Calculated properties

Compound, Symmetry, Case, Theory, Remark, Charge-state transition level (+/0) referenced to the VBM [eV], Charge-state transition level (+/0) under the CBM [eV]
NdS2Tl, #166, F_S, r2SCAN+rVV10 with HSE06 band edges, 4f levels left out, 1.90, 0.26